Computed values

When the complex formed by a P antisite on the In site and a S dopant on a P site in zinc-blende InP (charge +1, atom: P with 3 P at 2.25 Å, part of the defect) is calculated with HSE06 ΔSCF on r²SCAN geometries (remark: such values missed their lab check, which had only other elements; one k-point can split like atoms by about 0.3 eV), the core-level P 2p binding-energy shift (relative to the perfect crystal) is 1.89 eV.